First-principles data

Task: estimate the rev-vdW-DF2 result for orthorhombic IrSi (remark: has imaginary modes).
Answer: nearest-neighbor Ir-Ir distance 2.835 Å, closest Ir-Si contact 2.418 Å and nearest-neighbor Si-Si distance 2.738 Å